Simulation summary

formula; theory; remark; energy of the proposed path's top above the adsorbed reactant [eV]
bond scission of adsorbed SiHF₃ that gives SiF₃* and H* on molybdenum (110); RPBE//rev-vdW-DF2; "it probably has a faster way to split; no saddle, as the path falls straight to the products; the reactant is unbound in this method, so this means little; the top lies below the separated reactants or products"; -0.03